Calculated properties

G0W0@ωB97X-D3(BJ)//ωB97X-D3(BJ) run on gaseous SiF3(acac), name: (acetylacetonato)trifluorosilane (remark: not checked against measurements) finished: binding energy of the occupied level numbered 26 from the HOMO, degenerate sets counted once = 33.6 eV, binding energy of the occupied level numbered 27 from the HOMO, degenerate sets counted once = 35.6 eV, binding energy of the occupied level numbered 28 from the HOMO, degenerate sets counted once = 36.8 eV